Computed values

Within r²SCAN, the La$_{Al}$–Ti$_{Al}$ complex in alpha-Al$_2$O$_3$ is found to have a transition level above valence band (+3/+2) of -0.50 eV, a transition level above valence band (+2/+1) of -0.09 eV, a transition level above valence band (+1/0) of 3.80 eV, a transition level above valence band (0/-1) of 5.34 eV and a transition level above valence band (-1/-2) of 7.08 eV.
The Mg$_{Zr}$–Nb$_{Zr}$ complex in monoclinic ZrO$_2$ [P2$_1$/c, no. 14] was studied in r²SCAN (remark: the host may rearrange around Mg_Zr–Nb_Zr(+1)), where its transition level above valence band (+1/-1) equals 0.36 eV.
F on S's site in Ag2Al2Te3S [C2] was studied in r²SCAN+rVV10 with HSE06 band edges, where its transition level above valence band (+1/-1) equals 1.05 eV and its transition level below conduction band (+1/-1) equals 1.10 eV.
Within DD-RSH-CAM, V$_{F}$ in BaY$_2$Si$_2$O$_7$F$_2$ [P$\bar{1}$, no. 2] (crystallographic site 2i, (x, y, z) = (0.35, 0.48, 0.07)) (remark: further charges may be stable) is found to have a transition level above valence band (+1/0) of 7.08 eV, a transition level below conduction band (+1/0) of 1.96 eV, a transition level above valence band (0/-1) of 7.64 eV and a transition level below conduction band (0/-1) of 1.40 eV.
Within HSE, In$_{Cd}$ in MgCd$_4$S$_5$ [R3m, no. 160] (crystallographic site 3a located at 0, 0, 0.8) is found to have a transition level above valence band (+1/0) of 2.35 eV and a transition level below conduction band (+1/0) of 0.04 eV.
Within DD-RSH-CAM, Al$_{Li}$ in Cs$_2$LiAl$_3$F$_{12}$ [R$\bar{3}$m, no. 166] (remark: further charges may be stable) is found to have a transition level above valence band (+2/0) of 11.25 eV and a transition level below conduction band (+2/0) of 2.78 eV.
Within HSE, H$_{i}$ in MgCd$_2$ZnO$_4$ [Imma, no. 74] is found to have a transition level above valence band (+1/0) of 1.92 eV and a transition level below conduction band (+1/0) of 0.00 eV.
Within DD-RSH-CAM, V$_{F}$ in rhombohedral SmOF (remark: further charges may be stable; 4f levels left out) is found to have a transition level above valence band (+1/0) of 6.11 eV, a transition level below conduction band (+1/0) of 1.89 eV, a transition level above valence band (0/-1) of 6.70 eV and a transition level below conduction band (0/-1) of 1.30 eV.